DFT-HSE06 run on CrNiO8P2 (P1) finished: highest Cr on-site moment magnitude within atom-centered spheres = 2.51 Bohr magnetons, highest Ni on-site moment magnitude within atom-centered spheres = 1.74 Bohr magnetons, highest O on-site moment magnitude within atom-centered spheres = 0.30 Bohr magnetons